Computed values

Calculations on a neutral Sb vacancy (3-fold site) in a sheet of Sb2AsS2 (30-atom cell, from the pure elements) with PBEsol yield a defect formation enthalpy ΔHf of 1.8 eV. With MACE-MPA-0 (machine-learned potential), we obtain for neutral Ru_Al in ZrRuAl (Cmcm, #63) (36-atom supercell, elemental reference states) a defect formation enthalpy ΔHf of 1.2 eV. With PET-OMAD-S (machine-learned potential), we obtain for neutral V_Ag in Ag2CdGeS4 (I-42m, #121) (32-atom supercell, elemental reference states) a defect formation enthalpy ΔHf of 0.6 eV. With optPBE-vdW, we obtain for neutral V_Ni in YNi3AlB (P6/mmm, #191) (36-atom supercell, elemental reference states) (remark: doubtful: it includes the strain energy of another functional's geometry) a defect formation enthalpy ΔHf of 1.8 eV. With PET-MAD-S 1.6 (machine-learned potential), we obtain for a neutral Mg vacancy in MgCu2 (P63/mmc) (36-atom cell, Cu-rich) a defect formation enthalpy ΔHf of 1.5 eV. With HSE06, we obtain for a neutral Cd interstitial in Mg2Cd2Se3Te (Cm) (32-atom cell, from the pure elements) a defect formation enthalpy ΔHf of 2.5 eV. Calculations on neutral Ag_i in Au3Ag2 (I4/mmm, #139) (Ag-rich limit, 25-atom supercell) with LDA (remark: doubtful: it includes the strain energy of another functional's geometry) yield a defect formation enthalpy ΔHf of 2.3 eV. With rVV10, we obtain for neutral Se_Te (3-fold site) in Te2Se (R3m, #160) (Te-rich limit, 48-atom supercell) a defect formation enthalpy ΔHf of -0.2 eV.